First-principles data

Ba2HI2Cl (space group P-4m2) | r2SCAN+rVV10 | electron effective mass: 0.53 m_e
ReC2O2I2 (space group R-3) | r2SCAN+rVV10 | electron effective mass: 3.50 m_e
BaZr4N6 (space group Cmcm) | r²SCAN | electron effective mass: 0.88 m_e
sodium hexafluorostannate(IV) (space group P4_2/mnm) | r²SCAN | electron effective mass: 0.71 m_e
CsAg2InBr6 (space group R3) | r2SCAN+rVV10 | electron effective mass: 0.35 m_e
C12H12O6P2Pb (space group C2/c) | r2SCAN+rVV10 | electron effective mass: 8.70 m_e
TlPt(SO4)2 (space group C2/m) | r²SCAN | electron effective mass: 6.10 m_e
ordered CdSe0.25S0.75 (space group Pmn2_1) | r2SCAN+rVV10 | electron effective mass: 0.15 m_e
C7H12N4O3S (space group P2_1) | r2SCAN+rVV10 | electron effective mass: 2.00 m_e
BaEu(CN2)Br2 (space group Cm) | r²SCAN | electron effective mass: 0.50 m_e
Ca4GeN4 (space group P-1) | r²SCAN | electron effective mass: 0.38 m_e
CsTiSeS2 (space group P-1) | r2SCAN+rVV10 | electron effective mass: 1.90 m_e
Cd(VO)2(PO4)2 (space group Fdd2) | r2SCAN+U | electron effective mass: 2.80 m_e
K3Pm2TbSe6 (space group C2/m) | r2SCAN+rVV10 | electron effective mass: 0.53 m_e
Tl3LaSm2Te6 (space group C2/m) | r2SCAN+rVV10 | electron effective mass: 0.65 m_e
Li2PaF6 (space group P-31m) | r²SCAN | electron effective mass: 41.00 m_e